First-principles data

HSE06 predicts that Ba2PbGe2O7 (P-1, No. 2) has a theoretical energy gap of 4.7 eV.
HSE06 gives Ra4CuAsS3 (P4/nmm, No. 129) a theoretical energy gap of 0.0 eV.
HSE06 predicts that CaGe(BO3)2 (R-3c, No. 167) has a theoretical energy gap of 6.7 eV.
HSE06 predicts that wurtzite AlAs (P63mc) has a theoretical energy gap of 2.4 eV. Experimentally, AlAs (phase not stated) has a band gap of 2.23 eV (4 K, indirect).